bare W(110), reaction Hf(OtBu)4 → Hf(OtBu)3* + OtBu* (Hf(OtBu)4 = tetrakis(tert-butoxo)hafnium) at a full inhibitor layer of (dimethylamino)trimethylsilane (bound by SiMe3(NMe2) → SiC5H14N* + ½ H2; 2.0 per nm²), 1.48 nm² cell, gas at 10 Pa by transition-state theory on r2SCAN+rVV10 (remark: not checked against measurements; from a constrained structure, not a true saddle; the final products' energy is unknown; the inhibitors move aside, over an unknown barrier; with estimated vibrations) → log10 of the net rate per site in s⁻¹, ignoring competing reactions (150 °C) -42.9, log10 of the net rate per site in s⁻¹, ignoring competing reactions (250 °C) -36.1, log10 of the net rate per site in s⁻¹, ignoring competing reactions (350 °C) -31.5
the reaction RuCl2(CO)3(g) + 3 [Al(CH3)2Cl]2(g) → RuAl2(s) + 4 Al(CH3)Cl2(g) + 3 CO(g) + 8 CH3(g) by ωB97M-V with measured sublimation enthalpies and rev-vdW-DF2's formation energy of the solid (remark: this method missed its lab check) → reaction enthalpy at 298 K 14.99 eV
monoclinic HfO2, Sr_Hf center, net spin moment: 0 μB for charge 0, 1 μB for charge -1, metastable defect configuration for charge 0 by HSE06 (remark: one charge is never the lowest (negative U); from an extrapolated curve; such values missed their lab check) → relaxation energy (charge 0, from the geometry of charge -1) 2.98 eV, Huang Rhys factor (charge 0, from the geometry of charge -1) 66
amorphous GaZnO_x (Ga/Zn = 2/1), O atom (neighbours Ga at 1.83 Å (which has 3 O), Zn at 2.10 Å (4 O), Ga at 2.11 Å (5 O), Zn at 2.11 Å (4 O); 3.21 Å from the defect) at an O vacancy (charge +1; the missing O was bonded to 3 Ga; nearest metals Ga at 1.5 Å, Ga at 2.0 Å, Ga at 2.9 Å, Zn at 3.4 Å and Ga at 3.5 Å) by r²SCAN (remark: not checked against measurements; a learned potential made the glass; this form is never the stable one in HSE06) → isotropic ¹⁷O hyperfine coupling -36.4 MHz, principal ¹⁷O hyperfine value (smallest in size) -17.2 MHz, principal ¹⁷O hyperfine value (middle in size) -17.4 MHz, principal ¹⁷O hyperfine value (largest in size) -74.8 MHz
the reaction cyclo[CH(O)CH2CH2CHCHCH]* → cyclo[CCH(O)CH2CH2CHCH]* + H* on Ru(10-11) by rev-vdW-DF2 → C-H distance in the transition state (breaking bond) 1.60 Å, magnitude of the transition state's imaginary frequency (rigid slab) 862 cm-1, net Bader charge on the adsorbate in the transition state -0.98 e, zero-point correction to the forward barrier -0.21 eV
C2H4 adsorbed on bare monoclinic ZrO2(-111), coverage 0.75 per nm², intact by rev-vdW-DF2//r2SCAN+rVV10 → adsorption energy (negative if bound) -0.51 eV
the reaction COH* → OH* + C* on Sc/Si-terminated ScSi(010) (axes c < a < b) by r2SCAN+rVV10//rev-vdW-DF2 (remark: not checked against measurements; the program warned about an electronic state) → reaction energy (each species adsorbed separately) -1.76 eV
a-SiO2 slab with 4.1 surface OH per nm², (cyclopentadienyl)tris(dimethylamido)zirconium adsorbed, slab cell with a surface area of 1.45 nm² by r2SCAN+rVV10 (remark: one patch of a glass that a learned potential made; the slab has a lower form) → change in the cell's dipole moment on adsorption (positive if its positive end points outward) 0.69 e Å, zero-point correction to the adsorption energy 0.08 eV, harmonic entropy of adsorption (250 °C, 1 bar) -259 J/(mol K)
extra H atom at an interstitial site near the amorphous HfO2/amorphous SiO2 interface, within amorphous SiO2, 0.7 Å off interface 2, attached to 1 O in charge state q = +1, to 1 Hf in charge state q = -1 by HSE06 (remark: one site in one model; shallow levels aren't counted; its depth differs with its charge) → stable charge with the Fermi level at the VBM of amorphous HfO2 1 e, stable charge with the Fermi level at the CBM of amorphous HfO2 -1 e
amorphous InGaZnO4 of low density (5.53 g/cm³), O atom (neighbours Ga at 1.81 Å (which has 4 O), Ga at 1.83 Å (4 O), In at 2.18 Å (6 O)), defect-free, quenched sample 5 by LAK ΔSCF on r2SCAN geometries (remark: not checked against measurements; a learned potential made the glass) → core-level O 1s binding-energy shift (relative to its element's mean in the defect-free film) -0.14 eV
cubic C [#227], As_i center, q = +2, S = 1/2, no scattering by free electrons or holes by r2SCAN + T-matrix and Boltzmann transport (remark: this method missed its lab check on dopants that give free carriers; leaves out scattering by the defect's spin or reorientation; rough, as it's largely extrapolated to long waves) → lattice thermal conductivity at 300 K (1e21 defects/cm³) 114 W/(m K)
P42/nmc-phase HfO2 whose cation sites are 6.25% In and whose O sites are 1.56% vacant, the vacancies compensating the dopant, film constrained in plane to the (111) net of the polar phase, biaxially strained by +2%, own lowest-energy orientation, alloy modeled by one Hf30In2O63 SQS by r2SCAN+rVV10 (remark: not checked against measurements; the tetragonal cell is distorted, and is tetragonal only on average) → mean optical permittivity 4.66
the aqueous equilibrium [Zn(H2O)6]²⁺ + C3H3NS ⇌ [Zn(C3H3NS)(H2O)5]²⁺ + H2O, ligand, in any protonation state: thiazole by LC-ωPBE-D3(BJ)/SMD//B3LYP-D4 with no outer waters (remark: the same calculation in ωB97M-V/SMD missed its lab check; the method's mean absolute error on like measurements is 8.8 log units) → log10 of the binding constant at 25 °C 2.1
an intermediate of the gas-phase ligand exchange ScCl3 + SiH2Cl2 → ScHCl2 + SiHCl3, singlet, with both the old and the new bonds by ωB97X-D3(BJ) → entropy at 298 K and 1 bar relative to the separated reactants -168.3 J/(mol K), Sc-Si distance (additional bond between the two reactants) 2.82 Å, Sc-Si Mayer bond order (additional bond between the two reactants) 0.20, Sc-Cl distance (additional bond between the two reactants) 2.55 Å, Sc-Cl Mayer bond order (additional bond between the two reactants) 0.48, total Hirshfeld charge on the first reactant's atoms -0.02 e
cubic TiSrO3, As_i center by r2SCAN with HSE06 band edges (remark: a lower state may be missing; such peaks were too low in GaN) → emission peak if radiative (hole capture at charge -1) 2.00 eV
a regular Si-Si bond near the interface of SiO2 on Si0.75Ge0.25(001) strained to Si, 1.6 Å into the Si0.75Ge0.25 from interface 1, total charge 0, reaction: Si-Si + H2 → Si-H + H-Si by r2SCAN+rVV10 (remark: one path at one site in one model; the reactants have a lower arrangement; not checked against measurements) → energy of the initial state relative to the neutral site alone and H2 in the gas 0.71 eV
amorphous InGaO_x (In/Ga = 1/5), O atom (bonded to 3 Ga at 1.84 to 1.96 Å), pristine, quenched model 2 by HSE06 on r2SCAN geometries (remark: such values missed their lab check; a learned potential made the glass) → quadrupole coupling C_Q of ¹⁷O 6.26 MHz
the gas-phase reaction TaCl2 → TaCl + Cl by a collision-limit estimate on PBE0-D3(BJ) (remark: not checked against measurements; a ground state's spin is unsure; spin-orbit coupling is treated only roughly) → log10 of an upper bound on the high-pressure rate constant in s⁻¹ (200 °C) -43.2, log10 of an upper bound on the high-pressure rate constant in s⁻¹ (300 °C) -32.8, log10 of an upper bound on the high-pressure rate constant in s⁻¹ (400 °C) -25.5
held-flat layered hexagonal Al0.67Sc0.33N with O on the anion sublattice (6.25% of sites) and compensating vacancies on the cation sublattice (2.08% of sites), zero stress, one Al31Sc16N45O3 special quasirandom structure (SQS) by r²SCAN (remark: not checked against measurements) → lattice constant a 3.432 Å, lattice constant c 4.288 Å
the aqueous cleavage of the Si-O bond of Si(OH)F2-OSiH3 (a cluster model of SiO2) by HF, 3 further explicit waters, etchant at 1 mol/L, associative path by ωB97M-V/C-PCM//B3LYP-D4 (remark: this method missed its lab check) → Gibbs energy of the reactant complex relative to the separated reactants (25 °C) 24.6 kJ/mol, Gibbs energy of the first transition state relative to the separated reactants (Si-F forms and 2 H transfers, 25 °C) 42.0 kJ/mol, Gibbs energy of the first intermediate relative to the separated reactants (adduct, 25 °C) 20.6 kJ/mol, Gibbs energy of the second intermediate relative to the separated reactants (adduct, 25 °C) 32.6 kJ/mol, Gibbs energy of the third transition state relative to the separated reactants (Si-O breaks, 25 °C) 30.1 kJ/mol, Gibbs energy of the product complex relative to the separated reactants (25 °C) 33.4 kJ/mol
IrCl(CO)2* → Ir(CO)2* + Cl* on Al/Ir-terminated IrAl(110) by optB88-vdW//rev-vdW-DF2 (remark: the same calculation in rev-vdW-DF2 missed its lab check) → activation barrier from the adsorbed reactant 0.30 eV
hexagonal Sn2K [#194], r2SCAN-relaxed structure by r2SCAN + spin-orbit coupling + Boltzmann transport with a constant mean free path (remark: the same calculation in r2SCAN missed its lab check) → ordinary weak-field Hall coefficient at 295 K (negative if electron-like) (field along a) -0.173 ×10⁻¹⁰ m³/C, ordinary weak-field Hall coefficient at 295 K (negative if electron-like) (field along c) -4.11 ×10⁻¹⁰ m³/C, ordinary weak-field Hall coefficient at 295 K (negative if electron-like) (averaged over directions) -1.48 ×10⁻¹⁰ m³/C
Si3N4(0001) (β phase, NH2: 6.0 nm⁻², NH: 6.0 nm⁻²), surface Si atom (bonded to 3 N, and to O of the adsorbate; 1.4 Å below the adsorbate-free surface's top heavy atom) beside reacted butanal (turned into C4H10NO (with NH2 from the slab, on Si)), 0.67 nm⁻² coverage by HSE06 ΔSCF on r2SCAN+rVV10 geometries (remark: its lab check passed, but had no case like this; other products may be lower) → core-level Si 2p3/2 binding energy (from the vacuum level of the adsorbate-free surface, calibrated to one measured line) 105.08 eV, core-level Si 2p3/2 binding-energy shift (relative to the substrate's own line) 0.40 eV
gaseous CHCl, name: chloromethylene by PBE0-D3(BJ)//ωB97X-D3(BJ) (remark: this method's mean absolute error is over its lab check's limit; a ground state's spin is unsure) → adiabatic electron affinity 1.35 eV
gas-phase dissociative ionization e⁻ + B(CH2Ph)Cl2 → BCl2 + CH2Ph⁺ + 2 e⁻ by PBE0-D3(BJ)//ωB97X-D3(BJ) (remark: not checked against measurements) → thermochemical threshold energy at 0 K 11.08 eV
amorphous In-Ga-Zn oxide (In:Ga:Zn = 1:2:1), O atom (neighbours In at 2.07 Å (which has 5 O), In at 2.09 Å (5 O), In at 2.24 Å (5 O); 3.09 Å from the defect) at an O vacancy holding two H (charge +1; as H2; the missing O was bonded to 2 In, 1 Ga and 1 Zn; nearest metals Zn at 2.3 Å, In at 2.3 Å, In at 2.5 Å, Ga at 2.5 Å and In at 3.3 Å) by r²SCAN (remark: a learned potential made the glass; this form is never the stable one in HSE06) → net s spin on the atom (in its PAW sphere) 0.002 electrons, net p spin on the atom (in its PAW sphere) 0.041 electrons
AlMe2Cl adsorbed on fluorinated wurtzite ZnO(10-10), with 11.9 F per nm², coverage 0.75 per nm², reacted: split into AlC2H6 (on F, O and Zn) and Cl (on Zn), 1 Al-Cl bond opened by HSE06-D3//r2SCAN+rVV10 (remark: not checked against measurements; counts from the monomer, though the vapour can be largely dimers; the surface is metastable, as it has a lower form; other products may be lower) → reactive adsorption energy from the gas (negative if exothermic) -2.14 eV
amorphous In-Ga-Zn oxide (In:Ga:Zn = 3:1:2), Zn atom (bonded to 5 O at 2.04 to 2.22 Å), defect-free, quenched sample 6 by HSE06 on r2SCAN geometries (remark: such values missed their lab check; a learned potential made the glass) → quadrupole coupling C_Q of ⁶⁷Zn -6.9 MHz
gas-phase dissociative electron attachment e⁻ + CHCl=CHCl → CHClCH⁻ (as loosely held pieces) + Cl, parent molecule: (Z)-1,2-dichloroethylene by B2GP-PLYP-D3(BJ)//ωB97X-D3(BJ) (remark: not checked against measurements) → thermochemical threshold energy at 0 K 0.71 eV
tetragonal AgPt5Si [#123], r2SCAN-relaxed structure by PBEsol → product ρλ of resistivity and mean free path (constant mean free path, along a) 8.15 ×10⁻¹⁶ Ω m², product ρλ of resistivity and mean free path (constant mean free path, along c) 8.30 ×10⁻¹⁶ Ω m², product ρλ of resistivity and mean free path (constant mean free path, from the conductivity's mean over directions) 8.20 ×10⁻¹⁶ Ω m²
WO3 [P21/c], Ge on W's site by HSE06 (remark: the host's gap is unsure) → transition level above valence band (+3/+2) 1.17 eV, transition level below conduction band (+3/+2) 1.94 eV, transition level above valence band (+2/-2) 1.43 eV, transition level below conduction band (+2/-2) 1.68 eV
clean Cu(111) surface, reaction C4H10N* + H2 → BuNH2 + H* at a full inhibitor layer of butylamine (bound by BuNH2 → C4H10N* + ½ H2; 6.1 per nm²), slab cell with a surface area of 1.48 nm² by r2SCAN+rVV10 (remark: this method missed its lab check on layers' densities and losses; a higher saddle may lie on the way; an unconfirmed saddle; the saddle may be that of another motion) → transition-state energy (relative to the separated reactants) 0.69 eV, largest barrier from a minimum on the path itself 0.27 eV